DFT results

orthorhombic Ti<sub>3</sub>NbGe<sub>8</sub> (space group C222), Hf incorporated on the Nb sublattice, 1/4 substitution by r²SCAN -> substitutional energy -0.23 eV
hexagonal MnFe<sub>6</sub>Ge<sub>6</sub> (10-11) (space group P6/mmm), 3.8 Å thick by r²SCAN -> near-Fermi-level density of states (DOS, window half-width ≈ 0.2 eV) 0.511 states/eV per atom, spin polarization around the Fermi energy -4.06 %, maximum spin magnetic moment on a single atom 4.014 μB
tetragonal Cd<sub>2</sub>ZnSeTe<sub>2</sub> (100) (space group I-4m2), 6.6 Å thick by HSEsol -> theoretical VBM–CBM gap 2.17 eV
rhombohedral BaCa<sub>2</sub>Mg<sub>2</sub>Sn<sub>2</sub> (10-11) (space group R-3m), 13.0 Å thick by PBEsol -> near-Fermi-level density of states (DOS, window half-width ≈ 0.2 eV) 0.550 states/eV per atom